DFT results

Formula	Symmetry	System	Theory	Result
strontium tin sulfide SrSnS$_2$	Pm, #6	on the lattice of SrGeS2	PBEsol	mean distance to the closest neighbouring atom 2.613 angstrom; mean Sn-site bond distance (CN = 3) 2.586 angstrom
KNaTiF6	P312	+3% biaxial strain in the (10-10) plane, other dimensions held	r2SCAN	mean distance to the closest neighbouring atom 2.021 angstrom; minimum distance from F to its nearest neighbors 1.878 angstrom; longest center-to-vertex distance in the F coordination polyhedron 1.882 angstrom
WNbSiC$_3$	P3m1, #156	+1.6% biaxial strain in the (10-10) plane, other dimensions held	r2SCAN	mean distance to the closest neighbouring atom 1.996 angstrom; minimum distance from Nb to its nearest neighbors 2.068 angstrom; longest center-to-vertex distance in the Nb coordination polyhedron 2.128 angstrom
PbSnTeSe	P21/m	+3.6% shear strain between [100] and [010]	r2SCAN	mean distance to the closest neighbouring atom 3.038 angstrom; minimum distance from Pb to its nearest neighbors 3.112 angstrom; longest center-to-vertex distance in the Pb coordination polyhedron 3.275 angstrom
intermetallic MnRhPtGa	F$\bar{4}$3m, #216	on the lattice of MnRhPtAl	r2SCAN	mean distance to the closest neighbouring atom 2.635 angstrom; mean Ga-site bond distance (CN = 8) 2.635 angstrom
cobalt monogermanide	Pnma, #62	-3% biaxial strain in the (010) plane, other dimensions held	r2SCAN	mean distance to the closest neighbouring atom 2.279 angstrom; minimum distance from Co to its nearest neighbors 2.279 angstrom; longest center-to-vertex distance in the Co coordination polyhedron 2.391 angstrom
dimanganese phosphide	I4/mcm, #140	+3.6% shear strain between [001] and [110]	r2SCAN	mean distance to the closest neighbouring atom 2.240 angstrom; minimum distance from P to its nearest neighbors 2.235 angstrom; longest center-to-vertex distance in the P coordination polyhedron 2.404 angstrom
intermetallic Ti$_2$Ru$_3$Sn	P$\bar{3}$m1, #164	on the lattice of Sc2Ru3Sn	r2SCAN	mean distance to the closest neighbouring atom 2.661 angstrom; mean Ti-site bond distance (CN = 8) 2.752 angstrom
BaAl2Se4	I4/m	on the lattice of BaFe2Se4	r2SCAN	mean distance to the closest neighbouring atom 2.519 angstrom; mean Al-site bond distance (CN = 4) 2.360 angstrom
potassium gadolinium telluride KGdTe$_2$	R$\bar{3}$m, #166	+1.6% uniaxial strain along [0001], other dimensions held	PBEsol	mean distance to the closest neighbouring atom 3.202 angstrom; minimum distance from Te to its nearest neighbors 3.099 angstrom; longest center-to-vertex distance in the Te coordination polyhedron 3.512 angstrom
TaSi	I41md	on the lattice of TaAs	r2SCAN	mean distance to the closest neighbouring atom 2.593 angstrom; mean Si-site bond distance (CN = 6) 2.616 angstrom
ordered ZnS$_{0.25}$Se$_{0.5}$Te$_{0.25}$	Pmm2, #25	+3.6% shear strain between [100] and [010]	HSE06	mean distance to the closest neighbouring atom 2.463 angstrom; minimum distance from Te to its nearest neighbors 2.609 angstrom; longest center-to-vertex distance in the Te coordination polyhedron 2.611 angstrom
ZrVGa	I4/mmm	on the lattice of ZrVSn	r2SCAN	mean distance to the closest neighbouring atom 2.784 angstrom; mean Ga-site bond distance (CN = 9) 2.834 angstrom
Pb2CdSn3Se6	C2/m	on the lattice of Pb2CdSn3S6	PBEsol	mean distance to the closest neighbouring atom 2.825 angstrom; mean Se-site bond distance (CN = 6) 2.885 angstrom
indium iron fluoride InFeF$_6$	P$\bar{1}$, #2	-1.5% uniaxial strain along [11-20], other dimensions held	HSE06	mean distance to the closest neighbouring atom 1.949 angstrom; minimum distance from F to its nearest neighbors 1.929 angstrom; longest center-to-vertex distance in the F coordination polyhedron 2.080 angstrom
VMo2S5Se	P3m1	on the lattice of WMo2S5Se	r²SCAN+D3(BJ)	mean distance to the closest neighbouring atom 2.400 angstrom; mean V-site bond distance (CN = 6) 2.359 angstrom
ordered Sn$_{0.4}$Ge$_{0.6}$S$_{0.4}$Te$_{0.6}$	Cm, #8	+1% uniaxial strain along [100], other dimensions held	HSE06	mean distance to the closest neighbouring atom 2.673 angstrom; minimum distance from Ge to its nearest neighbors 2.443 angstrom
intermetallic Zr$_6$RhNi	Pm$\bar{3}$, #200	on the lattice of Nb6RhNi	r2SCAN	mean distance to the closest neighbouring atom 2.595 angstrom; mean Zr-site bond distance (CN = 14) 2.970 angstrom
MgPt2Ni	Cmmm	+4.5% shear strain between [010] and [100]	r2SCAN	mean distance to the closest neighbouring atom 2.631 angstrom; minimum distance from Mg to its nearest neighbors 2.631 angstrom; longest center-to-vertex distance in the Mg coordination polyhedron 2.821 angstrom
BaSrMgTe3	Cmcm	on the lattice of BaCaMgTe3	r2SCAN	mean distance to the closest neighbouring atom 2.969 angstrom; mean Sr-site bond distance (CN = 6) 3.262 angstrom
vanadium molybdenum carbide VMoC$_2$	R3m, #160	on the lattice of TiMoC2	r2SCAN	mean distance to the closest neighbouring atom 2.140 angstrom; mean V-site bond distance (CN = 6) 2.143 angstrom
In2Ga2S3Se	R3m	+2% biaxial strain in the (0001) plane, other dimensions held	r²SCAN+D3(BJ)	mean distance to the closest neighbouring atom 2.476 angstrom; minimum distance from In to its nearest neighbors 2.516 angstrom; longest center-to-vertex distance in the In coordination polyhedron 2.795 angstrom
intermetallic TiMo$_6$	R$\bar{3}$m, #166	on the lattice of VMo6	r2SCAN	mean distance to the closest neighbouring atom 2.674 angstrom; mean Ti-site bond distance (CN = 8) 2.720 angstrom
intermetallic TaRu$_2$Cu	I$\bar{4}$m2, #119	on the lattice of TaRu2Pt	r2SCAN	mean distance to the closest neighbouring atom 2.751 angstrom; mean Cu-site bond distance (CN = 12) 2.757 angstrom